triclinic SrAs2Se3S (P1), P1 order with 41% unlike pairs | r²SCAN | mass per unit volume 4.131 g/cc | mean nearest-neighbour (NN) spacing 2.412 Å | unit-cell parameter a 7.046 Å | b-axis length 7.525 Å | lattice constant c 8.465 Å
orthorhombic Cs4Au2SbP (Amm2) | HSE06 | V/N 40 Å3/atom
Sb4S3 (R-3m), +2% biaxial strain in the (0001) plane | r²SCAN+rVV10 | (0001) out-of-plane strain -3.298 %
orthorhombic C3H5Br5NNb (Pna2_1) | r²SCAN+rVV10 | V/N 19 Å3/atom
BaSiF6 (Fm-3m) | RS-DDH | calculated E_gap 12.8 eV
Ba2SrCu3As3 (R32), +1% uniaxial strain along [11-20] | PBEsol | density of electronic states g(E) within roughly 0.4 eV on either side of the Fermi level 0.289 states/eV per atom | E(ε) − E(0) 0.793 meV atom⁻¹ | tension-positive uniaxial stress 1.130 GPa
monoclinic Hf2PdSi2 (C2/m) | PBEsol | bulk modulus B_0 173 GPa
orthorhombic ZrMnNi2 (Pmmm) | PBEsol+DMFT (remark: not the ground state) | maximum dynamically screened moment of a d shell in the paramagnetic state 2.622 Bohr magnetons | largest instantaneous d-electron local moment 3.009 Bohr magnetons
monoclinic Sr2Ti2SnO8 (C2/m) | HSE06 | calculated minimum direct energy gap 4.757 eV
MoTiSe4 (Cmmm) | r²SCAN | V/N 22 Å3/atom
alpha-GeSe, -1.5% uniaxial strain along [010] | r²SCAN | CBM effective mass 0.25 m_0
tetragonal Sb2Al2NAs3 (P-4m2) | SevenNet-l3i5 (machine-learned potential) (remark: without LO-TO splitting) | highest phonon wavenumber at q = 0 (without LO–TO splitting) 318 cm⁻¹